{"formula": "TaAgAu", "sg": "P4/nmm", "case": "(100) surface, top layer TaAgAu, then TaAgAu", "xc": "DFT (r2SCAN)", "surface energy [J/m²]": 1.7}
{"formula": "Cu2HgSiTe2Se2", "sg": "C2", "case": "(001) surface, top layer a half-occupied layer of Hg, then Te, from the bulk band edges", "xc": "hybrid DFT (HSE06)", "ionization potential [eV]": 5.0}